Q: What does r2SCAN shifted to the HSE06 gap give for AgCaP in Pnma, #62?
A: The calculated onset above band gap is 0.53 eV, the onset of direct absorption at 10 per μm is 2.10 eV, the direct absorption at 589 nm is 10 per μm and the efficiency of an ideal solar cell 0.5 μm thick by direct absorption is 21.6 %.

Q: What does r2SCAN+rVV10 shifted to the HSE06 gap give for I-WCu2S4 in I-42m, #121?
A: The calculated onset above band gap is 0.36 eV, the onset of direct absorption at 10 per μm is 2.90 eV, the direct absorption at 589 nm is 0.00 per μm and the efficiency of an ideal solar cell 0.5 μm thick by direct absorption is 7.3 %.

Q: What does r2SCAN+rVV10 shifted to the HSE06 gap give for C22H30N4O6 in P-1, #2?
A: The calculated onset above band gap is 0.06 eV, the onset of direct absorption at 10 per μm is 2.77 eV, the direct absorption at 589 nm is 0.00 per μm and the efficiency of an ideal solar cell 0.5 μm thick by direct absorption is 6.5 %.

Q: What does r2SCAN+U shifted to the HSE06 gap give for NiCdPbO4 in Imma, #74?
A: The calculated onset above band gap is 1.09 eV, the onset of direct absorption at 10 per μm is 2.92 eV, the direct absorption at 589 nm is 0.30 per μm and the efficiency of an ideal solar cell 0.5 μm thick by direct absorption is 10.5 %.